DFT results

EtOH adsorbed on hydroxylated anatase TiO2(001), with 4.7 terminal OH per nm², intact molecule, surface coverage 0.78 nm^-2 | ωB97M-V//r2SCAN+rVV10 (remark: not checked against measurements; the real surface's reconstruction is left out) | E$_{ads}$ (negative for stable adsorption): -0.88 eV
amorphous InGaZnO4 of low density (5.24 g/cm³), O atom (bonded to 2 In and 2 Zn; 3.18 Å from the defect) at interstitial H (charge +1; as a hydroxyl; nearest metals Ga at 2.3 Å, Zn at 2.6 Å, Zn at 2.8 Å, Ga at 3.3 Å and In at 3.5 Å) | r2SCAN meta-GGA (remark: not checked against measurements; a learned potential made the glass; without the cell's charged background, about 0.2 eV higher per unit of positive charge; with the core hole its sign may differ) | O 1s binding energy shift in the initial-state approximation, relative to the O mean in the pristine film: -0.01 eV | initial-state contribution to the O 1s binding energy shift, referenced to the same atom with no defect present: 0.04 eV
CH$_3$F adsorbed on the N termination of epsilon-TaN(10$\bar{1}$1) | detailed balance with unit sticking on RPBE//rev-vdW-DF2 (remark: the same calculation in rev-vdW-DF2 missed its lab check on binding energies) | desorption rate constant at 200 °C, log10(k/s⁻¹): 12.9 | desorption rate constant at 300 °C, log10(k/s⁻¹): 13.2 | desorption rate constant at 400 °C, log10(k/s⁻¹): 13.4
SiClF3 adsorbed on Si/Ti-terminated Ti5Si3(0001) | detailed balance with unit sticking on rev-vdW-DF2 (remark: this method missed its lab check on binding energies; the program warned about an electronic state; some starts fell apart, so it may be short-lived) | desorption rate constant at 200 °C, log10(k/s⁻¹): -2.0 | desorption rate constant at 300 °C, log10(k/s⁻¹): 1.3 | desorption rate constant at 400 °C, log10(k/s⁻¹): 3.5
monoclinic InAl$_7$N$_8$ (Cm), Ir$_{Al}$, chemically ordered alloy, 4b position with a first shell of 4 N at a mean radius of 1.90 Å, each μ fixed at its elemental-phase value | HSE06 hybrid DFT (remark: a hybrid suits this metal reservoir poorly; not checked against measurements) | E$_{form}$ (E$_F$ at midgap): 7.13 eV | energetically most favorable charge state, Fermi level halfway between VBM and CBM: 0.00 e | E$_{form}$ at the VBM (q = +2): 3.75 eV | E$_{form}$ at the VBM (q = +1): 5.05 eV | E$_{form}$ at the VBM (q = 0): 7.13 eV | E$_{form}$ at the VBM (q = -1): 10.20 eV
layered hexagonal polymorph of AlN (kept unbuckled) with yttrium on 8.33% of all metal sites and every other basal plane left dopant-free, Al$_{44}$Y$_4$N$_{48}$ cell at its equilibrium lattice parameters | DFT-LDA (remark: not checked against measurements) | energy referenced to the wurtzite polymorph: 210.7 meV per formula unit
α-cristobalite SiO2(101) with 4.9 single silanols per nm², band of the symmetric C-H stretch of CH3 bonded to N (3 modes per cell) at the reacting site after the step O-H* + Hf(NEtMe)4 → O-Hf(NEtMe)3* + HNEtMe, 1.6 nm² cell | rev-vdW-DF2 (remark: not checked against measurements; the product may have lower forms) | out-of-plane IR intensity per cell: 100 km/mol
elementary step IrF$_4$* → IrF$_3$* + F* at the Al/Ir-terminated (110) surface of IrAl | rev-vdW-DF2 (remark: this method puts whole depositions too far uphill) | ΔE$_r$ (each adsorbed species calculated separately): -0.25 eV
vacant O site in amorphous In–Ga–Zn oxide (In:Ga:Zn = 1:3:6), average of all samples | HISS (remark: a learned potential made the glass; not checked against measurements) | percolation threshold energy for long-range hopping above the most stable site, charge state +2: 1.76 eV
reaction H$_2$* + Cl* → HCl* + H* on Si-terminated NiSi$_2$(111) | optB88-vdW//rev-vdW-DF2 (remark: the same calculation in rev-vdW-DF2 missed its lab check) | reaction barrier referenced to the separately adsorbed reactants: 1.28 eV
a-InZnO (In:Zn = 5:1), In atom (bonded to 6 O; 3.93 Å from the defect) at an O vacancy holding one H (charge +1; as H on metal; the missing O was bonded to 3 In; nearest metals In at 2.1 Å, In at 2.3 Å, In at 2.5 Å, In at 3.1 Å and In at 3.2 Å) | r2SCAN meta-GGA (remark: such values missed their lab check, which had only other elements; a learned potential made the glass) | ¹¹⁵In NQCC (C_Q): 95 MHz | electric field gradient asymmetry parameter: 0.78
Ti(NH$_2$)F$_2$(ad) → Ti(HF)(NH)F(ad) on TiN(100) (N/Ti-terminated) | harmonic transition-state theory on rev-vdW-DF2 (remark: this method missed its lab check on barriers; only an estimate, as no saddle converged) | lg(k$_{fwd}$/s⁻¹) at 200 °C: -9.5 | lg(k$_{fwd}$/s⁻¹) at 300 °C: -5.3 | lg(k$_{fwd}$/s⁻¹) at 400 °C: -2.4 | log10(k_−1/s⁻¹), reverse step, T = 300 °C: 12.5
dipolar dissociation (DD) channel e⁻ + WF(OH) → [OH]⁻ + [WF]⁺ + e⁻ (gas phase) | PBE0-D3(BJ)//ωB97X-D3(BJ) (remark: not checked against measurements; a ground state's spin is unsure) | thermodynamic energy threshold E$_{thr}$ at 0 K: 11.56 eV
body-centered cubic Ta, Rh$_{Ta}$ | DFT (PBEsol) (remark: this method missed its lab check) | hydrostatic strain-induced shift in formation energy at ΔV/V = -1.5%: -99 meV | hydrostatic strain-induced shift in formation energy at ΔV/V = +1.5%: 96 meV | formation energy shift under -2% in-plane biaxial strain on (110): -132 meV | formation energy shift under +2% in-plane biaxial strain on (110): 113 meV | formation energy relative to the unstrained crystal at -1% strain under [100] uniaxial stress: -17 meV | formation energy relative to the unstrained crystal at +1% strain under [100] uniaxial stress: 17 meV
dissociative electron attachment to gas-phase SnF$_2$(NH$_2$) producing SnF$_2$⁻ and NH$_2$ | ωB97M-V//ωB97X-D3(BJ) (remark: not checked against measurements) | thermodynamic energy threshold E$_{thr}$ at 0 K: -0.04 eV
CCHCHCC adsorbed on Ru(10-11) | optB88-vdW//rev-vdW-DF2 (remark: the same calculation in rev-vdW-DF2 missed its lab check) | formation energy w.r.t. CH$_4$(g) + H$_2$(g): 4.62 eV